| formula | space group | theory | result |
|---|---|---|---|
| Co₆FeGa | P6̄m2 | r²SCAN | interband ε2 at 3 eV 14; interband ε2 at 5 eV 5.5 |
| CuOPPa | P4/nmm | r²SCAN | bulk resistivity times mean free path along the axis where the product is largest 40.4 ×10⁻¹⁶ Ω m²; spin polarization of the current 18 % |
| AuMg₆Sn | P4/mmm | r²SCAN | Au 5d contribution to N(EF) in states per eV per Au atom 0.057; Sn 5s contribution to N(EF) in states per eV per Sn atom 0.023; Sn 5p contribution to N(EF) in states per eV per Sn atom 0.39 |
| SiTeY₂ | R3m | r2SCAN+rVV10 | atomic volume 28 Å3/atom |
| BeBr₄InRb | P2₁/m | r2SCAN + SOC | SOC-induced valence-band spin splitting 0.00 meV; valence-band linear Rashba/Dresselhaus spin-splitting coefficient 0.00 eV Å; spin splitting of the conduction band 0.00 meV; linear spin-splitting coefficient of the conduction band 0.00 eV Å |
| CdNPPu | R3̄m | r²SCAN | atomic volume 19 Å3/atom |
| HKO₈P₂Zn₂ | P1̄ | r²SCAN | C11 74.2 GPa; C12 30.4 GPa; C13 33.1 GPa; C22 70.8 GPa; C23 35.1 GPa; C33 66.3 GPa |
| Zr2TiZn6 | P6/mmm | r²SCAN | Vzz at the Zr nucleus -12.1 ×10²¹ V/m²; EFG asymmetry parameter η at the Zr site 0.03; size of the Zr NMR quadrupolar coupling CQ 51.3 MHz; highest NQR transition frequency for Zr 15.4 MHz; Vzz at the Ti nucleus -5.37 ×10²¹ V/m²; EFG asymmetry parameter η at the Ti site 0.06 |
| Cu₄Ge₂La₃ | C2/m | r²SCAN | Vzz at the Ge nucleus 1.72 ×10²¹ V/m²; EFG asymmetry parameter η at the Ge site 0.01; size of the Ge NMR quadrupolar coupling CQ 8.14 MHz; highest NQR transition frequency for Ge 1.36 MHz |
| Sc3Zr3RhTe2 | P-62m | r²SCAN | mean Bader effective charge QB of Sc 1.30 e; mean Bader effective charge QB of Zr 0.82 e; mean Bader effective charge QB of Rh -2.79 e; mean Bader effective charge QB of Te -1.78 e |
| CsPbInF6 | Imma | r²SCAN | enthalpy of formation -2.8 eV/atom |
| Cu₂Ge₄HfTi | P4mm | r²SCAN | Fermi-level DOS including spin-orbit effects 0.44 per eV per atom |